Calculated properties

Compound & Space group & Case & Functional & Remark & Mean electron effective mass [m_e] \\
\hline
Ag$_3$AsO$_3$ & R3c, No. 161 & (0001) biaxial strain, ε$_∥$ = +2%, ε$_⊥$ = 0 & DFT (PBEsol) & doubtful: the k-points may have missed a band edge, or a crossing of bands & 1.30 \\